Crystal & Symmetry & System & Method & Result & measured \\
\hline
(112̄0)-oriented wurtzite AlSb surface & P6₃mc & 8.7 Å slab & GGA-PBEsol & calculated energy gap 1.22 eV & bulk AlSb (phase not stated): band gap 1.6 eV (indirect, conduction minimum at X) \\
(110)-oriented orthorhombic Al₂N₃Y surface & Cmc2₁ & 15.0 Å slab & HSE06@PBE & calculated lowest direct bandgap 3.169 eV & - \\